## gas-phase dissociative ionization e⁻ + BMe2(OAc) → BMe2 + OAc⁺ (rearranged) + 2 e⁻
CCSD(T)//ωB97X-D3(BJ) results
remark: not checked against measurements
thermochemical threshold energy at 0 K: 13.43 eV